DFT results

According to DFT (PBE), thallium(I) fluoride (Pbcm) has a magnetic moment per atom of 0.00 Bohr magnetons per atom. At the DFT (r2SCAN) level, sodium manganese vanadium bromide (Na2MnVBr6) (R3) shows a magnetic moment per atom of 0.20 Bohr magnetons per atom. According to DFT (PBE), KAu (Pm-3m) has a magnetic moment per atom of 0.00 Bohr magnetons per atom. At the hybrid DFT (HSE06) level, cubic K2SiF6 (Fm-3m) shows a magnetic moment per atom of 0.00 Bohr magnetons per atom. At the DFT (r2SCAN) level, CaOs2O6 (P-31m) shows a magnetic moment per atom of 0.00 Bohr magnetons per atom. At the DFT (PBE) level, barium bismuth fluoride (BaBi2F8) (I222) shows a magnetic moment per atom of 0.00 Bohr magnetons per atom. At the DFT (r2SCAN) level, barium indium selenide (BaIn2Se4) (P4/nbm) shows a magnetic moment per atom of 0.00 Bohr magnetons per atom. At the DFT (r2SCAN) level, Mn2Ti2SiC3 (P63/mmc) shows a magnetic moment per atom of 0.00 Bohr magnetons per atom. At the r2SCAN+rVV10 level, Zr2Ni3Si (P63/mmc) shows a magnetic moment per atom of 0.00 Bohr magnetons per atom. According to DFT (PBEsol), KSiBO4 (P31c) has a magnetic moment per atom of 0.00 Bohr magnetons per atom. At the r2SCAN+U level, Ni3Ba2Te2O12 (R3) shows a magnetic moment per atom of 0.00 Bohr magnetons per atom. At the r2SCAN+rVV10 level, potassium sodium tin antimonide (KNaSnSb2) (I-4m2) shows a magnetic moment per atom of 0.00 Bohr magnetons per atom.